Crystal; Case; Functional; Remark; Oxygen K-edge photoabsorption cross section at peak 1 of 3 [Mb]; X-ray absorption cross-section σ at the 2nd of 3 O K-edge peaks [Mb]; Absolute height of the 3rd of 3 oxygen K-edge absorption peaks [Mb]
a-InGaZnO4 at a low density of 4.75 g/cm³; "O atom (neighbours Zn at 1.99 Å (which has 3 O), Zn at 2.05 Å (3 O), In at 2.16 Å (5 O), In at 2.17 Å (5 O); 2.8 Å from the defect) at an O vacancy (charge 0; the missing O was bonded to 1 In and 3 Zn; nearest metals Zn at 1.6 Å, In at 1.6 Å, Zn at 2.3 Å, Zn at 3.0 Å and Zn at 3.1 Å), broadening width 1 eV, energies corrected to reproduce the experimental peak in ZnO"; r2SCAN with half a core hole; "not checked against measurements; a learned potential made the glass; includes a lasting rearrangement of the glass"; 0.95; 1.28; 0.71